Computed values

TbAsSe (Pnma), at 600 K by r2SCAN => frequency at 50% cumulative lattice thermal conductivity for 100 nm grains 81 cm^-1, frequency at 90% cumulative lattice thermal conductivity for 100 nm grains 146 cm^-1
BiSb3Se6 (P21/m), at 300 K by r2SCAN+rVV10 => frequency at 50% cumulative lattice thermal conductivity for 100 nm grains 37 cm^-1, frequency at 90% cumulative lattice thermal conductivity for 100 nm grains 106 cm^-1
Ba$_{2}$NdAlO$_{5}$ (P2$_{1}$, #4), temperature: 300 K by r2SCAN => frequency at 50% cumulative lattice thermal conductivity for 100 nm grains 80 cm^-1, frequency at 90% cumulative lattice thermal conductivity for 100 nm grains 445 cm^-1
Mg$_{2}$Si$_{5}$N$_{8}$ (Cc, #9), temperature: 600 K by r2SCAN => frequency at 50% cumulative lattice thermal conductivity for 100 nm grains 100 cm^-1, frequency at 90% cumulative lattice thermal conductivity for 100 nm grains 571 cm^-1
InGaIrO$_{6}$ (P$\bar{3}$1c, #163), temperature: 600 K by r2SCAN => frequency at 50% cumulative lattice thermal conductivity for 100 nm grains 72 cm^-1, frequency at 90% cumulative lattice thermal conductivity for 100 nm grains 176 cm^-1
Al2SbP (I-42d), at 600 K by r2SCAN+rVV10 => frequency at 50% cumulative lattice thermal conductivity for 100 nm grains 67 cm^-1, frequency at 90% cumulative lattice thermal conductivity for 100 nm grains 174 cm^-1
MgZn$_{2}$Se$_{3}$ (Cc, #9), temperature: 600 K by r2SCAN => frequency at 50% cumulative lattice thermal conductivity for 100 nm grains 50 cm^-1, frequency at 90% cumulative lattice thermal conductivity for 100 nm grains 106 cm^-1
Sr2SnO4 (Pbam), at 300 K by r2SCAN => frequency at 50% cumulative lattice thermal conductivity for 100 nm grains 88 cm^-1, frequency at 90% cumulative lattice thermal conductivity for 100 nm grains 217 cm^-1
BaAu$_{2}$SiS$_{4}$ (I222, #23), temperature: 300 K by r2SCAN+rVV10 => frequency at 50% cumulative lattice thermal conductivity for 100 nm grains 37 cm^-1, frequency at 90% cumulative lattice thermal conductivity for 100 nm grains 79 cm^-1
EuBi$_{2}$O$_{4}$Br (P4/mmm, #123), temperature: 300 K by r2SCAN => frequency at 50% cumulative lattice thermal conductivity for 100 nm grains 71 cm^-1, frequency at 90% cumulative lattice thermal conductivity for 100 nm grains 317 cm^-1
Sr$_{3}$Y$_{2}$Ge$_{3}$O$_{12}$ garnet, temperature: 600 K by r2SCAN => frequency at 50% cumulative lattice thermal conductivity for 100 nm grains 63 cm^-1, frequency at 90% cumulative lattice thermal conductivity for 100 nm grains 178 cm^-1
ordered BaTe$_{0.5}$Se$_{0.5}$ (R$\bar{3}$m, #166), temperature: 600 K by r2SCAN+rVV10 => frequency at 50% cumulative lattice thermal conductivity for 100 nm grains 52 cm^-1, frequency at 90% cumulative lattice thermal conductivity for 100 nm grains 89 cm^-1
In$_{5}$P$_{3}$S$_{3}$ (Pmm2, #25), temperature: 300 K by r2SCAN+rVV10 => frequency at 50% cumulative lattice thermal conductivity for 100 nm grains 55 cm^-1, frequency at 90% cumulative lattice thermal conductivity for 100 nm grains 126 cm^-1
Ba$_{2}$SiTe$_{2}$S$_{2}$ (P2$_{1}$/m, #11), temperature: 600 K by r2SCAN+rVV10 => frequency at 50% cumulative lattice thermal conductivity for 100 nm grains 35 cm^-1, frequency at 90% cumulative lattice thermal conductivity for 100 nm grains 80 cm^-1
ZnSnSbP (Cc, #9), temperature: 600 K by r2SCAN+rVV10 => frequency at 50% cumulative lattice thermal conductivity for 100 nm grains 50 cm^-1, frequency at 90% cumulative lattice thermal conductivity for 100 nm grains 110 cm^-1
Sm$_{2}$NiMnO$_{6}$ (P2$_{1}$/c, #14), temperature: 600 K by r2SCAN+U => frequency at 50% cumulative lattice thermal conductivity for 100 nm grains 71 cm^-1, frequency at 90% cumulative lattice thermal conductivity for 100 nm grains 237 cm^-1
PdSi$_{4}$P$_{4}$ (P1, #1), temperature: 300 K by r2SCAN => frequency at 50% cumulative lattice thermal conductivity for 100 nm grains 89 cm^-1, frequency at 90% cumulative lattice thermal conductivity for 100 nm grains 174 cm^-1
Cu2FeSiSe4 (I-42m), at 600 K by r2SCAN => frequency at 50% cumulative lattice thermal conductivity for 100 nm grains 43 cm^-1, frequency at 90% cumulative lattice thermal conductivity for 100 nm grains 103 cm^-1
BaCu$_{2}$(AsO$_{4}$)$_{2}$ (P2$_{1}$/c, #14), temperature: 300 K by r2SCAN => frequency at 50% cumulative lattice thermal conductivity for 100 nm grains 57 cm^-1, frequency at 90% cumulative lattice thermal conductivity for 100 nm grains 221 cm^-1
MoMn$_{2}$P$_{12}$ (C2/c, #15), temperature: 300 K by r2SCAN => frequency at 50% cumulative lattice thermal conductivity for 100 nm grains 143 cm^-1, frequency at 90% cumulative lattice thermal conductivity for 100 nm grains 250 cm^-1
Cu$_{3}$TaTeSe$_{2}$S (Cm, #8), temperature: 300 K by r2SCAN => frequency at 50% cumulative lattice thermal conductivity for 100 nm grains 42 cm^-1, frequency at 90% cumulative lattice thermal conductivity for 100 nm grains 69 cm^-1
K$_{2}$Ni(CO$_{3}$)$_{2}$·4H$_{2}$O (P2$_{1}$/c, #14), temperature: 300 K by r2SCAN+U+rVV10 => frequency at 50% cumulative lattice thermal conductivity for 100 nm grains 48 cm^-1, frequency at 90% cumulative lattice thermal conductivity for 100 nm grains 159 cm^-1
CdSiN$_{2}$ (Pna2$_{1}$, #33), temperature: 600 K by r2SCAN => frequency at 50% cumulative lattice thermal conductivity for 100 nm grains 79 cm^-1, frequency at 90% cumulative lattice thermal conductivity for 100 nm grains 420 cm^-1
MgIn$_{2}$HfO$_{6}$ (R3, #146), temperature: 300 K by r2SCAN => frequency at 50% cumulative lattice thermal conductivity for 100 nm grains 70 cm^-1, frequency at 90% cumulative lattice thermal conductivity for 100 nm grains 172 cm^-1
CuMn$_{4}$AlSe$_{8}$ (F$\bar{4}$3m, #216), temperature: 300 K by r2SCAN => frequency at 50% cumulative lattice thermal conductivity for 100 nm grains 51 cm^-1, frequency at 90% cumulative lattice thermal conductivity for 100 nm grains 110 cm^-1
AgCuScF$_{6}$ (C2/c, #15), temperature: 300 K by r2SCAN => frequency at 50% cumulative lattice thermal conductivity for 100 nm grains 47 cm^-1, frequency at 90% cumulative lattice thermal conductivity for 100 nm grains 263 cm^-1
NaVO$_{2}$F$_{2}$ (P2$_{1}$, #4), temperature: 300 K by r2SCAN => frequency at 50% cumulative lattice thermal conductivity for 100 nm grains 107 cm^-1, frequency at 90% cumulative lattice thermal conductivity for 100 nm grains 703 cm^-1
CdBeO2 (I-42d), at 300 K by r2SCAN => frequency at 50% cumulative lattice thermal conductivity for 100 nm grains 90 cm^-1, frequency at 90% cumulative lattice thermal conductivity for 100 nm grains 435 cm^-1
CaScAlSiO6 (P21/c), at 600 K by r2SCAN => frequency at 50% cumulative lattice thermal conductivity for 100 nm grains 97 cm^-1, frequency at 90% cumulative lattice thermal conductivity for 100 nm grains 346 cm^-1
LiVPO$_{4}$ (Cmcm, #63), temperature: 600 K by r2SCAN+U => frequency at 50% cumulative lattice thermal conductivity for 100 nm grains 121 cm^-1, frequency at 90% cumulative lattice thermal conductivity for 100 nm grains 255 cm^-1
ordered Rb$_{0.5}$Na$_{3.5}$CoO$_{3}$ (C2/m, #12), temperature: 300 K by r2SCAN+U => frequency at 50% cumulative lattice thermal conductivity for 100 nm grains 100 cm^-1, frequency at 90% cumulative lattice thermal conductivity for 100 nm grains 301 cm^-1
ZnFeGaO$_{4}$ (Imma, #74), temperature: 300 K by r2SCAN+U => frequency at 50% cumulative lattice thermal conductivity for 100 nm grains 93 cm^-1, frequency at 90% cumulative lattice thermal conductivity for 100 nm grains 249 cm^-1